{"formula": "Eu₂PdPtGe₆", "sg": "Amm2, orthorhombic", "xc": "PET-OMat-S (machine-learned potential)", "cell volume per atom [A^3/atom]": 20.6}
{"formula": "Pb₃Si₅", "sg": "R3m, rhombohedral", "xc": "MACE-MPA-0 (machine-learned potential)", "Hill-averaged shear modulus G_H [GPa]": 20.97, "E_VRH [GPa]": 56.28, "elastic stiffness c11 [GPa]": 85.82, "elastic stiffness c12 [GPa]": 43.17, "elastic stiffness c13 [GPa]": 44.23, "elastic stiffness c33 [GPa]": 101.6}
{"formula": "MgZn₂O₃", "sg": "I4/mmm, tetragonal", "case": "+0.75% (001) biaxial strain", "xc": "rigid-ion Morse (force field)", "E_strain [meV atom⁻¹]": 1.057, "mean in-plane stress σ_∥ (positive = tensile) [GPa]": 2.406}
{"formula": "In₄GaN₃As₂", "sg": "R3m, rhombohedral", "xc": "HISS+SOC", "calculated band gap [eV]": 0.00}
{"formula": "epsilon-Ti₂N", "sg": "P4₂/mnm, tetragonal", "xc": "DFT-PBEsol", "frequency of the lowest Γ-point optical mode (negative values denote imaginary frequencies) [cm^-1]": 77.15}
{"formula": "Ge7S2Se2Te3", "sg": "R-3m", "xc": "DFT-PBEsol", "bulk modulus K [GPa]": 63}
{"formula": "Pd₈B₃C", "sg": "P422, tetragonal", "xc": "HISS", "density of electronic states g(E) within roughly 0.4 eV on either side of the Fermi level [states/eV per atom]": 0.276}
{"formula": "Ti₃Ru₂Ir", "sg": "P4/mmm, tetragonal", "xc": "DFT-PBEsol", "resistivity ρ at 300 K [μΩ·cm]": 36.7}
{"formula": "CaS₂", "sg": "I4/mcm, tetragonal", "xc": "PET-OMAD-S (machine-learned potential)", "Hill-averaged shear modulus G_H [GPa]": 39.35, "E_VRH [GPa]": 96.12, "elastic stiffness c11 [GPa]": 101.3, "elastic stiffness c12 [GPa]": 57.31, "elastic stiffness c13 [GPa]": 24.49, "elastic stiffness c33 [GPa]": 105.2}
{"formula": "Te₂O₃F₂", "sg": "P1̄, triclinic", "case": "-1% (001) biaxial strain", "xc": "PET-MAD-S 1.6+D3(BJ) (machine-learned potential)", "remark": "without LO-TO splitting", "highest Γ-point phonon frequency [cm^-1]": 729}
{"formula": "AgTlI₂", "sg": "I4/mcm, tetragonal", "case": "under 1 GPa pressure", "xc": "hybrid DFT (HSE06)", "ΔV/V_0 [%]": -5.006}
{"formula": "ZnSiSO₂", "sg": "Pmc2₁, orthorhombic", "case": "under 4 GPa pressure", "xc": "MS-B86bl", "calculated direct band gap [eV]": 2.403}